Simulation summary

We ran r2SCAN on a neutral vacancy on the Pd sublattice (VPd) (site 3 of 3) in Ga₃Pd₄La₂Si (C222) (30-atom cell) and found that its average DOS within approximately ±0.4 eV of the Fermi level is 0.586 states/eV per atom. When a neutral vacancy on the Ti sublattice (VTi) (site 3 of 3) in Ga₂Ti₅N₃ (R3̄m) (40-atom cell, from the pure elements) is calculated with HSE06 (remark: doubtful: it includes the strain energy of another functional's geometry), the E_form is 2.9 eV.